Simulation summary

HfCu3Si2 [C2/m]
functional: DFT-r2SCAN
absorption cross section per unit volume of a small sphere in water from 400 to 700 nm: 13 μm²/μm³
absorption cross section per unit volume of a small sphere in water from 700 to 1350 nm: 6.0 μm²/μm³

Ca2Au2Bi [Cmmm]
functional: r2SCAN+rVV10
absorption cross section per unit volume of a small sphere in water from 400 to 700 nm: 19 μm²/μm³
absorption cross section per unit volume of a small sphere in water from 700 to 1350 nm: 6.3 μm²/μm³